DFT results

We ran SevenNet-0 (machine-learned potential) on a S_Br center in Br2I4PtRb2 in No. 139 (1 in 8) and found that its substitutional energy is 1.42 eV. We ran HSE06 on In2Ni4Sb2TiZr3 in No. 5 and found that its calculated band-gap energy is 0.56 eV. We ran HSE06 on a (11-20)-oriented film of Co3Cu (about 7 Å thick ({110} on the underlying cubic axes), with Pd for the outermost Cu) and found that its calculated band-gap energy is 0.00 eV. We ran HSE06 on AsGa2P (010) in No. 11 (5.9 Å film) and found that its E_surf is 0.85 J/m^2. We ran PET-OMat-S (machine-learned potential) on a Cu_Zn center in CaSiZn in No. 194 (1 in 8) and found that its substitutional energy is 0.13 eV. We ran r2SCAN+SOC on AgLa2Rh4Sb3 in No. 115 (remark: doubtful: the average over energy may be far from the value at the Fermi level itself, and can even change the other way) and found that its density of electronic states g(E) within roughly 0.4 eV on either side of the Fermi level is 0.572 states/eV per atom. When a B_C center in AlCTaTi in No. 187 (1 in 8) is calculated with r2SCAN+SOC, the density of electronic states g(E) within roughly 0.4 eV on either side of the Fermi level is 0.309 states/eV per atom. We ran r2SCAN+D3(BJ)-ATM+SOC on InN4Sc3 (010) in No. 59 (11.3 Å film) and found that its E_vac − E_VBM is 3.94 eV. When a v_Li^× center in Cl6LiLuRb2 in No. 225 (40-atom cell) is calculated with r²SCAN (remark: doubtful), the net magnetic moment of the simulation cell (spin only) is 0.985 μB. When a Hf_Cu center in β-CCuNS in No. 186 (1 in 8) is calculated with GGA-PBEsol, the net magnetic moment of the simulation cell (spin only) is 2.998 μB and the largest atomic spin magnetic moment is 0.483 μB. We ran HSE06 on a Co_Ni center in Al7Ni in No. 225 (1 in 4) and found that its substitutional energy is 1.01 eV. We ran r²SCAN on an As_Ge center (3-fold site) in Ge3La2Pt2 in No. 11 (1 in 12) and found that its substitutional energy is -0.43 eV.